| Crystal | Case | Method | Remark | Al 2p core-level shift with respect to the mean binding energy in the interior of a-Al2O3 without the defect [eV] | Al 2p core-level shift in the initial-state approximation, relative to the average for atoms inside the amorphous Al2O3 in the absence of the defect [eV] | Al 2p final-state shift, referenced to the mean peak position in the interior of the pristine amorphous Al2O3 [eV] |
|---|---|---|---|---|---|---|
| a-Al2O3/a-In3GaZn2O8 stack | Al atom (bonded to 3 O at 1.71 to 1.78 Å and 1 N at 1.89 Å; bonded to the added N; 0.5 Å into the amorphous Al2O3 from the interface) at an O vacancy with added N (charge +1; 0.1 Å into the amorphous In3GaZn2O8 from the interface) in a stack | PBEsol ΔSCF on HSE06 geometries | atoms' shifts narrowly missed their lab check; one small model of the interface; the frozen core made Al's shifts 12% off in test molecules | 0.27 | 0.46 | -0.19 |
| a-Al2O3/a-InGaZn4O7 stack | Al atom (bonded to 5 O at 1.80 to 1.92 Å; 2.3 Å from the defect's centre; 2.1 Å into the amorphous Al2O3 from the interface) at an O vacancy with added F (charge +1; 2.1 Å into the amorphous Al2O3 from the interface) in a stack | PBEsol ΔSCF on HSE06 geometries | atoms' shifts narrowly missed their lab check; one small model of the interface; the frozen core made Al's shifts 12% off in test molecules | 0.09 | 0.20 | -0.11 |